[DFT (r2SCAN)] K2ZnP (R-3m): G-modulus = 5 GPa, Young's modulus = 14 GPa